gas-phase electron-impact dissociative ionization e + IrH(PF3)2 → IrH(PF3)⁺ + PF3 + 2e by ωB97M-V//ωB97X-D3(BJ) (remark: not checked against measurements) => thermochemical threshold energy at 0 K 9.78 eV
interstitial Co in amorphous TiO2, charge state +2, averaged over cells by HSE06 on r²SCAN geometries (remark: not checked against measurements; a learned potential made the glass; a saddle is unconfirmed) => barrier to migrate 10 Å from its lowest site 2.18 eV
C-type Y2O3, Hf replacing Y, Wyckoff position 24d, 6 O neighbors, mean distance 2.28 Å, chemical potentials referenced to the elemental phases (Δμ_i = 0) by HSE06 (remark: a lower state may be missing; a hybrid suits this metal reservoir poorly; not checked against measurements) => formation energy with Fermi level in mid gap -0.52 eV, most stable charge with Fermi level in mid gap 1 e, formation energy with Fermi level at valence band top (charge +1) -3.35 eV
amorphous In-Zn oxide (In:Zn = 1:3), O atom (bonded to 1 In and 3 Zn; 2.95 Å from the defect) at an O vacancy holding one H (charge +1; as H on metal; the missing O was bonded to 1 In and 3 Zn; nearest metals Zn at 1.7 Å, In at 2.1 Å, Zn at 2.2 Å, Zn at 2.5 Å and Zn at 3.1 Å) by r²SCAN (remark: such values missed their lab check; a learned potential made the glass) => quadrupole coupling C_Q of ¹⁷O 5.22 MHz, field-gradient asymmetry η 0.77
InGaZnO4 [P2/m], Au replacing Ga, Ga and Zn ordered in rows, charge 0, atom: O with 2 Zn at 1.91 Å and 1 Ga at 1.92 Å, 2.5 Å from the defect by r²SCAN ΔSCF (remark: such values missed their lab check) => core-level O 1s binding-energy shift (relative to the same site in the perfect crystal) -0.91 eV, core-level O 1s binding-energy shift (relative to the mean over O's sites in the perfect crystal) -0.83 eV, initial-state part of the O 1s shift (relative to the same site in the perfect crystal) -0.72 eV, final-state (screening) part of the O 1s shift (relative to the same site in the perfect crystal) -0.19 eV
C_N in a stack of (010)-oriented m-HfO2 between (001)-oriented TiN electrodes with an O excess of 3.7 nm⁻², at interface 1 in the electrode's terminating plane, bound to 5 Ti, defect density 9.4×10¹³ per cm² by PBEsol (remark: one site in one model; not checked against measurements) => formation energy at the electrode's Fermi level (against graphite and N2 molecules) 2.33 eV
zinc-blende InP [F-43m], interstitial O, neutral, 1e20 defects/cm³ by r²SCAN + T-matrix and Boltzmann transport (remark: this method missed its lab check; rough, as an atom is too loosely held to be harmonic) => lattice thermal conductivity at 200 K 33.7 W/(m K), lattice thermal conductivity at 400 K 20.0 W/(m K), lattice thermal conductivity at 600 K 14.0 W/(m K)
otherwise clean Si(001) surface in its 2×1 reconstruction under −3.0% in-plane strain, reaction H* + H* → H2(g) (recombinative desorption) at the two atoms of one dimer (Si-H and Si-H), lateral cell area of 2.22 nm² by transition-state theory on RPBE//r²SCAN+rVV10 (remark: r2SCAN+rVV10 missed its lab check on barriers) => log10 of the rate constant of crossing the barrier in s⁻¹ (400 °C) -3.2, log10 of the rate constant of crossing the barrier in s⁻¹ (600 °C) 0.6, log10 of the rate constant of crossing the barrier in s⁻¹ (800 °C) 3.0, log10 of the rate constant of crossing the barrier in s⁻¹ (1000 °C) 4.7